Calculated properties

layered perovskite K$_{2}$SrTa$_{2}$O$_{7}$, neutral O vacancy ($\mathrm{V_{O}}$) (site 3 of 3), 24-atom simulation cell by r2SCAN (remark: doubtful) -> net spin moment of the cell 0.123 μB, largest spin moment on one atom 0.013 μB
RhCo$_{3}$N in Pm$\bar{3}$m, No. 221, substitutional C on the N site ($\mathrm{C_{N}}$), site fraction 1/8 by HSE06 (remark: doubtful) -> net spin moment of the cell 55.68 μB